{"compound": "4H-SiC", "system": "chlorine–titanium defect pair (Cl_C–Ti_Si), 4H polytype, charge state -1, point group Cs", "method": "r²SCAN", "remark": "the ground state's spin is unsure", "mean separation of the defect's chlorine atom from 2 neighbouring silicon atoms [angstrom]": 2.245, "net spin magnetic moment [Bohr magnetons]": 2}